Simulation summary

the reaction (Cp)* + O* → cyclo[CCHCHCHCH]* + OH* on W(110); harmonic transition-state theory on r2SCAN+rVV10//rev-vdW-DF2 (remark: the same calculation in rev-vdW-DF2 missed its lab check on barriers); log10 of the forward rate constant in s⁻¹ (200 °C, per site at unit coverages) -2.0; log10 of the forward rate constant in s⁻¹ (300 °C, per site at unit coverages) 0.6; log10 of the forward rate constant in s⁻¹ (400 °C, per site at unit coverages) 2.5; log10 of the backward rate constant in s⁻¹ (300 °C, per site at unit coverages) 9.0
low-density amorphous structure of InGaZnO$_{4}$ at 5.24 grams per cubic centimetre, O vacancy holding one H (charge 0; as H on metal; the missing O was bonded to 2 Ga and 1 Zn; nearest metals Ga at 1.7 Å, Ga at 1.8 Å, Zn at 3.1 Å, Zn at 3.4 Å and In at 3.8 Å); LAK on r2SCAN geometries (remark: not checked against measurements; a learned potential made the glass; this form is never the stable one in HSE06); standard deviation of the whole ESR pattern from In, Ga and H hyperfine splittings 115.4 mT; standard deviation of the whole ESR pattern from In, Ga and H hyperfine splittings (without the nucleus that adds most) 79.7 mT; participation ratio of the spin (as a share of a cell of about 170 atoms) 0.039
polar orthorhombic (Pca21) HfO$_{2}$ with Ce on 6.25% of the cation sites, one Hf$_{30}$Ce$_{2}$O$_{64}$ quasi-random supercell as a single-domain (001) film, equibiaxial strain of -2%, Voigt axes set with 1 on the long axis and 3 on the polarization vector counted from the fluorite structure; DFT (LDA) (remark: not checked against measurements); elastic constant C11 471 GPa; elastic constant C22 418 GPa; elastic constant C33 433 GPa; elastic constant C23 163 GPa; elastic constant C13 162 GPa; elastic constant C12 215 GPa
InN, point defect W$_{i}$; r2SCAN with HSE06 band edges + a hydrogenic model with r2SCAN's band mass (remark: an unsure finite-size correction; a lower state may be missing; spin-orbit coupling matters here, and is left out; less sure for a partly filled d or f shell; this method missed its lab check); transition level above valence band (+4/+3) 0.59 eV; transition level below conduction band (+4/+3) 0.09 eV; transition level above valence band (+3/+2) 0.63 eV; transition level below conduction band (+3/+2) 0.05 eV; transition level above valence band (+2/+1) 0.66 eV; transition level below conduction band (+2/+1) 0.02 eV
m-HfO$_{2}$, point defect Ru$_{i}$, charge +1, spin 1/2, about Ci symmetry, nucleus: Ru with 4 O at 2.06 to 2.07 Å and 2 Hf at 2.52 Å, part of the defect and with the most spin; r2SCAN on HSE06 geometries; net spin on the atom (in its Voronoi cell) 0.845 electrons
gas-phase oxidative addition Ru(C2H5)Cp(CO) + CH3CH2I → Ru(C2H5)2CpI(CO); transition-state theory with Eckart tunneling on ωB97M-V//ωB97X-D3(BJ) (remark: this method missed its lab check on rates; may be far slower at low pressure; backside and radical paths weren't searched); log10 of the rate constant in cm³ molecule⁻¹ s⁻¹ (100 °C, high-pressure limit) -31.0; log10 of the rate constant in cm³ molecule⁻¹ s⁻¹ (200 °C, high-pressure limit) -27.7; log10 of the rate constant in cm³ molecule⁻¹ s⁻¹ (300 °C, high-pressure limit) -25.5; log10 of the rate constant in cm³ molecule⁻¹ s⁻¹ (400 °C, high-pressure limit) -24.0
CHOH* ⟶ HCO* + H* at the Si-terminated (011) facet of IrSi (lattice constants b < a < c); optB88-vdW//rev-vdW-DF2 (remark: the same calculation in rev-vdW-DF2 missed its lab check); activation barrier from the adsorbed reactant 0.76 eV
clean GaN (10$\bar{1}$0), reaction Ga(CH3)3(g) → Ga(CH3)2* + CH3* (dissociative adsorption; Ga(CH3)2 goes to the N atom and CH3 to the Ga atom) at two top atoms that surface each other across a trough (bare Ga and bare N), lateral cell area of 1.32 nm²; r2SCAN+rVV10 (remark: not checked against measurements); adsorption energy before reaction (negative if bound) -1.67 eV; reaction energy (from the separated reactants to the product) -2.01 eV
gas-phase ion-pair dissociation e⁻ + SiH$_{2}$(NCO) → SiH(NCO)⁺ + H⁻ + e⁻; PBE0-D3(BJ)//ωB97X-D3(BJ) (remark: not checked against measurements); thermochemical threshold energy at 0 K 10.69 eV
amorphous In-Ga-Zn oxide (In:Ga:Zn = 2:1:1), In atom (bonded to 6 O; 3.03 Å from the defect) at interstitial H (charge +1; as a hydroxyl; nearest metals Zn at 2.3 Å, Ga at 2.4 Å, Zn at 2.9 Å, Zn at 3.0 Å and In at 3.0 Å); LAK on r2SCAN geometries (remark: such values missed their lab check, which had only other elements; a learned potential made the glass; the structure isn't a minimum in HSE06); quadrupole coupling C_Q of ¹¹⁵In 146 MHz
F atom loss from gaseous SiHF$_{2}$I to form SiHFI; CCSD(T)//ωB97X-D3(BJ) (remark: not checked against measurements); bond dissociation energy at 0 K 6.71 eV
aqueous deprotonation step [Ta(O$_{2}$)(OH)$_{4}$(H$_{2}$O)]⁻ → [Ta(O$_{2}$)(OH)$_{5}$]²⁻ + H⁺, ligand, in any protonation state: peroxide; r2SCAN-D4/SMD//B3LYP-D4 with no outer waters and a literature proton hydration energy (remark: the same calculation in ωB97M-V/SMD missed its lab check; the method's mean absolute error on like measurements is 4.0 log units); pKa at 25 °C 9.7
isolated neutral Cl–K atom pair, lowest electronic state found, positive when K carries the partial positive charge; scalar-relativistic r2SCAN; dipole moment (1 Å apart) 0.80 D; dipole moment (1.1 Å apart) 0.70 D; dipole moment (1.2 Å apart) 0.61 D; dipole moment (1.3 Å apart) -0.44 D; dipole moment (1.4 Å apart) 0.66 D; dipole moment (1.5 Å apart) 1.54 D
model SiOCH: methylated a-SiO$_{2}$, 2.8 Si-CH$_{3}$ nm⁻², 1.4 OH nm⁻², iodoethane adsorbed, slab cell with a surface area of 1.45 nm²; transition-state theory on HSE06-D3(BJ)//r2SCAN+rVV10 (remark: not checked against measurements; one patch of a glass that a learned potential made; the slab may have a lower form); Arrhenius activation energy of molecular desorption (250 °C) 0.58 eV; log10 of the rate constant of molecular desorption in s⁻¹ (150 °C) 9.6; log10 of the rate constant of molecular desorption in s⁻¹ (250 °C) 10.9; log10 of the rate constant of molecular desorption in s⁻¹ (350 °C) 11.8; log10 of the rate constant of molecular desorption in s⁻¹ (450 °C) 12.4
the reaction SiOC(CH3)(CHC(CH3)(O))* → acac* + Si* on Co/Si-terminated CoSi(100), acac: acetylacetonate; r2SCAN+rVV10//rev-vdW-DF2 (remark: not checked against measurements; the slab's lower magnetic state isn't used); reaction energy (each species adsorbed separately) 0.07 eV
gaseous NbO2Cl, name: chlorodioxoniobium; ωB97X-D3(BJ); Hirshfeld charge on the Nb atom 1.05 e; Hirshfeld charge on each O atom -0.40 e; Hirshfeld charge on the Cl atom -0.25 e
gas-phase ion-pair formation e⁻ + InH3(SMe2) → InH2(SMe2)⁺ + H⁻ + e⁻; CCSD(T)//ωB97X-D3(BJ) (remark: not checked against measurements); thermochemical threshold energy at 0 K 8.00 eV
fully passivated Ge(100)-2×1 with one OH on each dimer atom along one side of the row and one H on each along the other, band of the N-C stretch of CH3 bonded to N (mixed with the skeletal bend at Hf bonded to three N and O; N-C stretch of CH2 bonded to C and N; the higher in wavenumber of 2 such; 3 modes per cell) at the reacting site after the step O-H* + Hf(NEtMe)4 → O-Hf(NEtMe)3* + HNEtMe, A$_{cell}$ = 1.3 nm²; rev-vdW-DF2 (remark: not checked against measurements; the product may have lower forms); infrared intensity (per cell, field normal to the surface) 33 km/mol
gaseous Pd(C12H28NP2Te2)2 (C12H28NP2Te2 has SMILES CC(C)P(=[Te])(N=P([Te-])(C(C)C)C(C)C)C(C)C), from the crystal with space group P-1, 1 formula unit per primitive cell; r2SCAN on an unrelaxed geometry taken from a crystal; energy of the S = 1 state relative to the S = 0 state 163 kJ/mol
O-vacancy defect near the interface of an amorphous HfO$_{2}$ film on amorphous InGaZn$_{4}$O$_{7}$, 0.6 Å into the amorphous InGaZn4O7 from interface 1, total charge 0, reaction: the O vacancy + H2 → 2 H on its cations; r2SCAN+rVV10 (remark: one path at one site in one model; the H2 is bound to the site; the reactants have a lower arrangement; the products have a lower arrangement; not checked against measurements); reaction energy (final less initial state) -1.32 eV
gas-phase reaction AlEt3(OMe2) → AlEt3 + Me2O; r2SCAN-D4//PBE0-D3(BJ) (remark: this method missed its lab check); bond dissociation enthalpy at 298 K 83.3 kJ/mol
Si atom loss on electron ionization of gas-phase Si(OSiH$_{3}$) (giving rearranged SiH$_{3}$O⁺ + 2e⁻); PBE0-D3(BJ)//ωB97X-D3(BJ) (remark: not checked against measurements); thermochemical threshold energy at 0 K 11.35 eV
one Ru atom on suspended single-layer 1H-MoTe$_{2}$ containing one Mo vacancy; rev-vdW-DF2 on r2SCAN+rVV10 geometries (remark: the same calculation in r2SCAN+rVV10 missed its lab check); binding energy (at its deepest site, against the free atom, positive if bound) 9.76 eV; energy relative to an adatom on the pristine sheet (at its deepest site) -6.75 eV
(20$\bar{2}$5)/(20$\bar{2}$5) symmetric tilt interface with common [1$\bar{2}$10] axis between two grains of hcp Zr; DFT-PBEsol (remark: the same calculation in r2SCAN missed its lab check; may depend on the cell's size); grain boundary energy 0.451 J/m²